First-principles data

Q: What does rev-vdW-DF2//r²SCAN+rVV10 give for the reaction O-TaCl4* + GeH4 → O-TaHCl3* + GeH3Cl (ligand swap with a co-reactant; following O-H* + TaCl5 → O-TaCl4* + HCl; the grafted Ta is bonded to one O and one OH of the surface) on α-cristobalite SiO$_{2}$(101) with 4.9 Q3 silanols (single Si-OH) per nm² (1.63 nm² cell) (remark: not checked against measurements)?
A: The activation barrier (from the adsorbed state) is 1.07 eV, the transition-state energy (relative to the separated reactants) is 0.82 eV, the reverse barrier (from the adsorbed products) is 0.32 eV and the overall barrier (largest rise from any state to a later one, desorption included) is 1.14 eV.

Q: What does r²SCAN+rVV10 give for the etch step H(g) → H (on its neighbour Ge), with the surface's Si-Ge parted (the first reaction of H• near the Si-Ge back bond of (*Ge)2(*GeH)SiH; Ge in place of three of the site's Si neighbours) on silicon (100)-(2×1) with a single hydrogen on each dimer atom (1.18 nm² cell) (remark: this method missed its lab check on barriers; another bond may react more easily; no saddle was found; semilocal DFT tends to lower or remove radicals' barriers)?
A: The activation barrier (from the start of the path) is 0.00 eV.

Task: estimate the RPBE//r²SCAN+rVV10 result for the reaction HCOOH → CHO2* + H* (by C-H scission, on the surface's metal atoms) on TiN(100) (clean surface) (1.16 nm² cell) (remark: r2SCAN+rVV10 missed its lab check on barriers).
Answer: activation barrier (from the adsorbed state) 1.24 eV and transition-state energy (relative to the separated reactants) 0.89 eV

Task: estimate the rev-vdW-DF2//r²SCAN+rVV10 result for the reaction H* + H* → H2(g) (recombinative desorption) at neighbouring atoms of two dimers in one row (Ge-H and Ge-H) on Ge(001) surface with a 2×1 surface unit cell and H termination (2.56 nm² cell) (remark: r2SCAN+rVV10 missed its lab check on barriers).
Answer: activation barrier 1.33 eV and reverse barrier (from the adsorbed products) 0.03 eV

Task: estimate the r²SCAN+rVV10 result for the reaction SiH2Cl2(g) → SiH2Cl* + Cl* (dissociative adsorption; SiH2Cl goes to the Ge atom and Cl to the Si atom) at the two atoms of one dimer (bare Si and bare Ge) on otherwise H-terminated Si$_{0.75}$Ge$_{0.25}$(001)-(2×1), coherently strained to Si (−1.0% strain) (2.36 nm² cell) (remark: this method missed its lab check on barriers; a barrierless path may exist; one random arrangement of the alloy).
Answer: activation barrier (from the adsorbed state) 0.13 eV, transition-state energy (relative to the separated reactants) -0.28 eV, reverse barrier 1.85 eV and overall barrier (largest rise from any state to a later one) 0.13 eV

Q: What does r²SCAN+rVV10 give for the reaction H* + H* → H2(g) (recombinative desorption) at neighbouring atoms of two dimers in one row (Ge-H and Ge-H) on Ge-terminated Si(001)-(2×1), clean apart from the reaction site, with Ge as the top atomic layer (2.36 nm² cell) (remark: this method missed its lab check on barriers; a state with two lone dangling bonds may have a lower, spin-polarized form)?
A: The activation barrier (from the start of the path) is 1.50 eV and the reverse barrier (from the adsorbed products) is 0.55 eV.

Task: estimate the rev-vdW-DF2//r²SCAN+rVV10 result for the reaction Mo(CO)5* + H2 → Mo(CO)4(H2)* + CO on amorphous MoO3 with 4.1 OH per nm² (a model of molybdenum's native oxide), carrying the product of Mo(CO)6 → Mo(CO)5* + CO (1.46 nm² cell) (remark: not checked against measurements; from a constrained structure, not a true saddle; one patch of a glass that a learned potential made; the precursor's own reaction is doubtful).
Answer: activation barrier (from the adsorbed state) 1.39 eV and transition-state energy (relative to the separated reactants) 1.27 eV

Task: estimate the r²SCAN+rVV10 result for the ligand transfer F* + SiCl4 → Cl* + SiFCl3, which hands Cl to a top Hf atom (originally bonded to 5 F and 3 O) on fluorinated monoclinic HfO2(-111), with 18.3 F per nm² (1.31 nm² cell) (remark: this method missed its lab check on barriers; the starting site has a lower form; the surface is metastable, as it has a lower form).
Answer: activation barrier (from the adsorbed state) 1.12 eV, transition-state energy (relative to the separated reactants) 0.66 eV and reverse barrier (from the adsorbed products) 0.83 eV

Q: What does ωB97M-V//r²SCAN+rVV10 give for the reaction O-H* + HfCp(OMe)3 → O-Hf(OMe)3* + CpH (HfCp(OMe)3 = (cyclopentadienyl)trimethoxohafnium) on hydroxylated monoclinic ZrO$_{2}$ ($\bar{1}$11) surface with a bridging OH density of 4.5 nm⁻² (1.33 nm² cell) (remark: r2SCAN+rVV10 missed its lab check on barriers; includes a rearrangement of the surface)?
A: The activation barrier (from the adsorbed state) is 1.13 eV.

Task: estimate the rev-vdW-DF2//r²SCAN+rVV10 result for the reaction HfI4 → HfI3* + I* on amorphous Si3N4 with 4.3 NH2 and 4.3 NH per nm² (1.16 nm² cell) (remark: r2SCAN+rVV10 missed its lab check on barriers; includes a surface proton's move; its edge-sharing tetrahedra may be unusually reactive; one patch of a glass that a learned potential made; the saddle may be that of another motion; the slab has a lower form).
Answer: activation barrier (from the adsorbed state) 1.66 eV

Q: What does RPBE//r²SCAN+rVV10 give for the reaction C5H5* + H* → CpH (ligand's removal by adsorbed hydrogen; following CpH → C5H5* + H*) on bare Rh(111) (0.99 nm² cell) (remark: not checked against measurements; its electronic state is in doubt; r2SCAN+rVV10's magnetism here may be an artefact)?
A: The activation barrier is 0.86 eV, the reverse barrier (from the adsorbed products) is 0.31 eV and the overall barrier (largest rise from any state to a later one, desorption included) is 1.27 eV.

Q: What does HSE06-D3(BJ)//r²SCAN+rVV10 give for the reaction O-H* + MoO2(acac)2 → O-MoO(OH)(acac)2* (MoO2(acac)2 = bis(acetylacetonato)dioxomolybdenum) on amorphous TiO$_{2}$ with 4.1 OH/nm² (1.46 nm² cell) (remark: r2SCAN+rVV10 missed its lab check on barriers; a higher saddle may lie on the way; a lower path may exist; a lower, reacted state exists; one patch of a glass that a learned potential made)?
A: The activation barrier (from the adsorbed state) is 1.38 eV.

Task: estimate the HSE06-D3(BJ)//r²SCAN+rVV10 result for the reaction Zn(CH3)2(g) → ZnCH3* + CH3* (dissociative adsorption; ZnCH3 goes to the As atom and CH3 to the Ga atom) at two top atoms that surface each other across a trough (bare Ga and bare As) on clean GaAs(110) (1.35 nm² cell) (remark: r2SCAN+rVV10 missed its lab check on barriers).
Answer: activation barrier (from the adsorbed state) 0.03 eV, transition-state energy (relative to the separated reactants) -0.79 eV, reverse barrier 0.26 eV and overall barrier (largest rise from any state to a later one) 0.03 eV

Task: estimate the r²SCAN+rVV10 result for the reaction Al(iBu)3 → C12H26Al* + H* (by C-H scission; Al(iBu)3 = triisobutylaluminium) on bare W(110) (1.48 nm² cell) (remark: this method missed its lab check on barriers).
Answer: activation barrier (from the adsorbed state) 0.41 eV and transition-state energy (relative to the separated reactants) -2.69 eV

Q: What does r²SCAN+rVV10 give for the reaction O-H* + O-GaEt2* → (O)2GaEt* + C2H6 (later ligand exchange; following O-H* + GaEt3 → O-GaEt2* + C2H6; the grafted Ga is bonded to one O and one OH of the surface) on hydroxylated α-Al2O3(0001), with 15.3 bridging OH per nm² (1.37 nm² cell) (remark: this method missed its lab check on barriers)?
A: The activation barrier is 1.06 eV and the reverse barrier (from the adsorbed products) is 1.63 eV.

Task: estimate the optB88-vdW//r²SCAN+rVV10 result for the reaction OctSH → SH* + C8H17* (OctSH = 1-octanethiol) on clean Cu(111) (1.48 nm² cell) (remark: r2SCAN+rVV10 missed its lab check on barriers).
Answer: activation barrier (from the adsorbed state) 1.10 eV and transition-state energy (relative to the separated reactants) -0.37 eV